* silicon in Fd-3m, beryllium on the silicon site at the undissociated screw dislocation, Burgers vector 1/2⟨110⟩, line along ⟨110⟩, core structure: glide set, reconstructed with a double period, one defect per 15.4 Å of line: r²SCAN (remark: this method missed its lab check) binding energy to the dislocation (positive = attractive) for a mid-gap Fermi level, charge state -1 at the core and -2 in the bulk 0.47 eV, defect–dislocation interaction energy at defect charge q = 0, with attraction counted as positive 0.76 eV, defect–dislocation interaction energy at defect charge q = -1, with attraction counted as positive 0.57 eV, defect–dislocation interaction energy at defect charge q = -2, with attraction counted as positive 0.31 eV
* formation of RhO* and chd* from RhO(chd)* on the Rh(100) facet, chd: 1,3-cyclohexadiene: RPBE//rev-vdW-DF2 (remark: this method puts whole depositions too far uphill) reaction energy for separately adsorbed reactants and products 0.03 eV
* sodium chloride in Fm-3m, cleavage along the (211) plane, interlayer spacing 1.14 Å at the cut, mixed Na/Cl termination on both faces: r²SCAN+rVV10 on r²SCAN geometries (remark: not checked against measurements; may depend on the slab's thickness) relaxed W_sep (1×1 cell, total for the two surfaces) 1.265 J m⁻²
* decomposition of Si3H8* to SiH3SiH2SiH2* + H* over Co/Si-terminated CoSi(100) in the presence of coadsorbed CH2CHCH2 (3.4 nm⁻²), surface cell area 1.17 nm²: harmonic transition-state theory on rev-vdW-DF2 (remark: this method missed its lab check on clean surfaces' barriers; the layer rearranges into a higher form than its reference, and a lower one may exist; it may split as it lands) lg(k_fwd/s⁻¹) at 200 °C 11.6, lg(k_fwd/s⁻¹) at 300 °C 11.6, lg(k_fwd/s⁻¹) at 400 °C 11.7